Calculated properties

Q: What does vdW-DF-cx give for CoGeLa in P4/nmm (spins alternating (100) planes) (remark: doubtful: it includes the strain energy of another functional's geometry)?
A: The total energy with respect to the ferromagnetically initialised solution is 19.67 meV per Co atom.

Task: estimate the PBEsol result for O8PbS2Zn in P-3.
Answer: bulk modulus 47 GPa

Q: What does PET-OMat-S (machine-learned potential) give for β-copper(I) gallium oxide (-1.6% uniaxial strain along [001])?
A: The energy relative to the unstrained structure is 1.317 meV per atom and the uniaxial stress (+ tensile, − compressive) is -2.114 GPa.

Task: estimate the vdW-DF2 result for IrOSr6 in P-31m (-0.8% uniaxial strain along [0001]).
Answer: volume 39.4 Å3/atom

Q: What does r2SCAN give for Cu3V in Fm-3m?
A: The mass per unit volume is 8.403 g cm⁻³, the mean nearest-neighbour distance is 2.494 Å, the a-axis lattice constant is 5.759 Å and the Cu-site bond length averaged over the 12 nearest neighbours is 2.622 Å.

Task: estimate the r2SCAN result for tungsten bronze K2LaNb5O15 (-2.4% biaxial strain in the (001) plane) (remark: without LO-TO splitting).
Answer: highest phonon wavenumber at q = 0 (without LO–TO splitting) 973 cm-1

Task: estimate the rVV10 result for BaGe3Te4 in Pm.
Answer: absorption edge at α = 10 μm⁻¹ 1.084 eV, reflectance R at λ = 589 nm 50.95 %, n(589 nm) 4.360, imaginary part of the refractive index at 589 nm 2.613, n(193 nm) 1.119 and imaginary part of the refractive index at 193 nm 1.699

Q: What does r2SCAN give for ordered Ba0.5Ca0.5Cd2As2 in Cmmm?
A: The median of the energy distribution of optical transitions is 2.879 eV.